Calculated properties

Within HLE17, HgMg3O4 (C2/m, No. 12) is found to have an effective mass of electrons of 0.32 m₀.

Within DFT (LDA), Ba5Se4Te (I4/m, No. 87) (remark: doubtful) is found to have an effective mass of electrons of 0.41 m₀.

ZrAg2RbKTe4 (P2, No. 3) was studied in DFT-PBEsol, where its effective mass of electrons equals 0.54 m₀.

ZnMg2SeTe2 (I-4m2, No. 119) was studied in DFT-HSE06, where its effective mass of electrons equals 0.17 m₀.

AgRb4H5 (R-3m, No. 166) was studied in r²SCAN+D3(BJ)-ATM, where its effective mass of electrons equals 0.52 m₀.

Within HLE16, RuLuKH6 (F-43m, No. 216) is found to have an effective mass of electrons of 0.80 m₀.

Within DFT-PBEsol, SrCaNBr (P63mc) is found to have an effective mass of electrons of 0.70 m₀.

Within DFT (LDA), SnPbAg2Cl6 (R3, No. 146) is found to have an effective mass of electrons of 0.95 m₀.